Computed values

## La2Cu2O2SeS (P4mm), holes
HSE06 + SOC results
S (600 K, doping 1e+18 cm⁻³): 646 uV/K
S (600 K, doping 1e+19 cm⁻³): 449 uV/K
S (600 K, doping 1e+20 cm⁻³): 261 uV/K
S (600 K, doping 1e+21 cm⁻³): 104 uV/K

## triclinic Sr2As6O11 (P1, triclinic), positive charge carriers (holes)
r2SCAN + SOC results
S (600 K, doping 1e+18 cm⁻³): 701 uV/K
S (600 K, doping 1e+19 cm⁻³): 503 uV/K
S (600 K, doping 1e+20 cm⁻³): 306 uV/K
S (600 K, doping 1e+21 cm⁻³): 115 uV/K

## 6H-ZnSe (P63mc, hexagonal), positive charge carriers (holes)
r2SCAN + SOC results
S (600 K, doping 1e+18 cm⁻³): 589 uV/K
S (600 K, doping 1e+19 cm⁻³): 391 uV/K
S (600 K, doping 1e+20 cm⁻³): 202 uV/K
S (600 K, doping 1e+21 cm⁻³): 77 uV/K

## monoclinic GaVO4 (C2/m, monoclinic), positive charge carriers (holes)
HSE06 + SOC results
S (600 K, doping 1e+18 cm⁻³): 796 uV/K
S (600 K, doping 1e+19 cm⁻³): 598 uV/K
S (600 K, doping 1e+20 cm⁻³): 400 uV/K
S (600 K, doping 1e+21 cm⁻³): 206 uV/K

## monoclinic SrZnAs2O7 (P21/c, monoclinic), positive charge carriers (holes)
HSE06 + SOC results
remark: The holes are so heavy that they may hop rather than move in bands, which the calculation assumes
S (600 K, doping 1e+18 cm⁻³): 812 uV/K
S (600 K, doping 1e+19 cm⁻³): 614 uV/K
S (600 K, doping 1e+20 cm⁻³): 415 uV/K
S (600 K, doping 1e+21 cm⁻³): 217 uV/K

## hexagonal BaHfSi3O9 (P-6c2, hexagonal), n-type conduction
HSE06 + SOC results
S (600 K, doping 1e+18 cm⁻³): -534 uV/K
S (600 K, doping 1e+19 cm⁻³): -338 uV/K
S (600 K, doping 1e+20 cm⁻³): -167 uV/K
S (600 K, doping 1e+21 cm⁻³): -94 uV/K

## orthorhombic SrTeO4 (Pbcn, orthorhombic), positive charge carriers (holes)
r2SCAN + SOC results
S (600 K, doping 1e+18 cm⁻³): 812 uV/K
S (600 K, doping 1e+19 cm⁻³): 614 uV/K
S (600 K, doping 1e+20 cm⁻³): 416 uV/K
S (600 K, doping 1e+21 cm⁻³): 221 uV/K

## monoclinic ZnVO3F (P21/m, monoclinic), n-type conduction
HSE06 + SOC results
S (600 K, doping 1e+18 cm⁻³): -805 uV/K
S (600 K, doping 1e+19 cm⁻³): -606 uV/K
S (600 K, doping 1e+20 cm⁻³): -409 uV/K
S (600 K, doping 1e+21 cm⁻³): -222 uV/K